CrRu2 (C2/m), (100) surface, 13.9 Å film by r²SCAN+rVV10 => density of states within about 0.2 eV of the Fermi level 1.040 states/eV per atom
V2AlN (R-3m), (11-20) surface, 8.6 Å film by PBEsol => density of states within about 0.2 eV of the Fermi level 0.861 states/eV per atom